Simulation summary

An O atom (bonded to 2 Ga and 1 Zn; to 2 Ga and 2 Zn without the defect; 3.96 Å from the defect) at interstitial H (charge -1; as H on metal; nearest metals In at 1.8 Å, In at 1.9 Å, Zn at 2.8 Å, Zn at 3.0 Å and Zn at 3.3 Å) in low-density non-crystalline InGaZnO4 (mass density 5.24 g/cm³) was studied in LAK on r²SCAN geometries (remark: such values missed their lab check; a learned potential made the glass; usually not the lowest form at this charge; includes a lasting rearrangement of the glass), where its nuclear quadrupole coupling constant C_Q of ¹⁷O equals 5.08 MHz.